Calculated properties

Q: What does r2SCAN meta-GGA give for NaC<sub>6</sub> (P6/mmm, No. 191)?
A: The total magnetic moment per atom is 0.0 Bohr magnetons per atom.

Q: What does r2SCAN meta-GGA give for TiW8 (I4/mmm)?
A: The total magnetic moment per atom is 0.0 Bohr magnetons per atom.

Task: estimate the r2SCAN meta-GGA result for Sc<sub>4</sub>Pd<sub>3</sub>Cu (P4/mmm, No. 123).
Answer: total magnetic moment per atom 0.0 Bohr magnetons per atom

Task: estimate the r2SCAN meta-GGA result for V6FeGe (Pm-3).
Answer: total magnetic moment per atom 0.0 Bohr magnetons per atom

Task: estimate the r2SCAN meta-GGA result for Mg<sub>2</sub>Ni<sub>3</sub>P (R-3m, No. 166).
Answer: total magnetic moment per atom 0.0 Bohr magnetons per atom

Q: What does r2SCAN meta-GGA give for Zr<sub>3</sub>ZnN (Cmcm, No. 63)?
A: The total magnetic moment per atom is 0.0 Bohr magnetons per atom.

Task: estimate the HSE06 hybrid DFT result for Cu<sub>2</sub>BeSnTe<sub>4</sub> (I-4, No. 82).
Answer: total magnetic moment per atom 0.0 Bohr magnetons per atom

Q: What does DFT (PBEsol) give for HfSn (P2<sub>1</sub>3, No. 198)?
A: The total magnetic moment per atom is 0.0 Bohr magnetons per atom.